DFT results

crystal & space group & system & method & change in total cell magnetization due to one vacancy [μ_B] \\
\hline
tetragonal Ni₆S₂Si & I-4m2, no. 119 & neutral point defect v_{S} & r2SCAN meta-GGA & 1.85 \\
monoclinic Ge₃PbSe₄ & Pm, no. 6 & neutral point defect v_{Se} & r2SCAN+rVV10 & 0.00 \\
tetragonal InS₄Sb & I-4, no. 82 & neutral point defect v_{S} & r2SCAN+rVV10 & 0.00 \\
monoclinic Mg₂N₃Ta & C2/m, no. 12 & neutral point defect v_{N} & r2SCAN meta-GGA & 0.00 \\